Calculated properties

Ba(SCN)$_2$ (barium thiocyanate) (space group C2/c, No. 15) by DD-r2SCANH with spin-orbit coupling => E$_g$^dir − E$_g$ (DD-r2SCANH) 0.00 eV
Sn$_{16}$Cd$_{15}$CoAs$_{24}$P$_8$ (space group P1, No. 1) by r2SCAN+rVV10 => shear modulus G 27 GPa, elastic modulus 71 GPa
2H-carborundum by r2SCAN+rVV10 => hole effective mass in the lightest direction 1.12 m_e, m$_h$* along the heaviest direction 1.43 m_e, splitting between the spin-up and spin-down valence band maxima 0.00 eV, energy separation between the highest and second-highest valence bands at the VBM k-point 0.00 eV; vs lab value: SiC (6H, P63mc): hole mass 1 m_e (single overall value)
CuHf$_2$Ge$_2$ (space group C2/m, No. 12) by r2SCAN => shear modulus G 79 GPa, elastic modulus 201 GPa
HgMgTe$_2$ (space group I-42d, No. 122) by the study of doping limits (r2SCAN+rVV10, against HSE06's band edges) => p-type Fermi-level pinning energy above the valence-band maximum 0.15 eV, n-type doping limit (E$_{CBM}$ − E$_F$) 0.17 eV, higher of the two doping limits, each measured into the gap from its band edge 0.17 eV
Sc$_2$O$_2$S (scandium oxysulphide) (space group P6$_3$/mmc, No. 194) by HSE06 => theoretical E$_g$ (direct) 3.78 eV
ErPd2Si2 (space group I4/mmm) by r2SCAN => mass density 8.67 g/cm³, energy relative to competing phases -66 meV per atom, Fermi-level density of states 0.42 per eV per atom
NbPt3 (space group I4/mmm), neutral Nb vacancy, Nb-rich by r2SCAN => formation enthalpy 3.35 eV
Ge$_3$Te$_2$Se (space group P-3m1, No. 164), (10-12) slab by r2SCAN+rVV10 => ionization potential (IP) 4.39 eV
Ni$_5$B$_3$ (space group Cmcm, No. 63), (1 3 1) slab, treated as non-magnetic by r2SCAN => work function φ 5.31 eV
GaCa$_2$Si (space group Amm2, No. 38) by r2SCAN => volume 25.0 Å^3/atom
In$_2$AsP (space group P-4m2, No. 115), Ar interstitial (Ar$_{\mathrm{i}}$) by r2SCAN+rVV10 => binding energy for single-Ar insertion -3.23 eV, volume occupied by a single inserted Ar atom 24.7 Å³, Ar-induced change in net cell magnetic moment (one atom added) 0.00 μ_B
Ru2TiGe (space group Fm-3m) by r2SCAN => formation energy per atom -0.76 eV per atom
CaHfP$_2$O$_8$ (space group C2/m, No. 12) by r2SCAN => shear modulus G 50 GPa, elastic modulus 121 GPa
PbBa$_2$Sb$_2$O$_8$ (space group R-3m, No. 166), (10-11) slab by r2SCAN => ionization potential (IP) 5.20 eV
spinel cadmium aluminum oxide by an optimally tuned hybrid (PBE-based) => tuned short-range exact-exchange admixture 31.0 %, spread of the Wannier function used for tuning 0.94 Å²
Ti$_9$O$_2$N$_4$ (space group P-3c1, No. 165) by r2SCAN => volume 11.1 Å^3/atom
BaCaO₇V₂ (space group Pnma, no. 62) by r2SCAN+U => mass density 3.91 g/cm³, energy relative to competing phases 1 meV per atom
Zn5SeS4 (space group I-4m2) by r2SCAN+rVV10 => formation energy per atom -0.94 eV per atom
Zr$_3$YN$_4$ (space group Pm-3m, No. 221), (1 0 0) slab by r2SCAN+rVV10 => surface energy γ 1.63 J/m^2
Pd$_4$Ca$_3$As$_4$ (space group Immm, No. 71) by r2SCAN => shear modulus G 32 GPa, elastic modulus 85 GPa
Co$_2$Sc$_3$Si$_3$ (space group Cmcm, No. 63), (0 1 0) slab by BEEF-vdW, on RPBE's structures => ΔE$_{ads}$ of O* (DFT, BEEF-vdW) -1.98 eV, ΔE$_{ads}$ of N* (DFT, BEEF-vdW) -0.99 eV, nitrogen adsorption energy minus oxygen adsorption energy with the BEEF-vdW functional 0.99 eV
SnIn$_2$ZnP$_4$ (space group I-42m, No. 121) by HSE06 => hole Fermi surface complexity factor (HSE06) 1.5, HSE06 hole effective mass along the lightest direction 0.52 m_e, m$_h$* in the heaviest direction (HSE06) 0.57 m_e, HSE06 minimum direct VB1–VB2 splitting near the VBM 0.02 eV, assured N$_v$*K* for holes (HSE06) 1.5, assured hole density-of-states effective mass (HSE06) 0.70 m_e
MgCd3S4 (space group P-4m2), (114) surface by r2SCAN => surface energy γ 0.52 J/m^2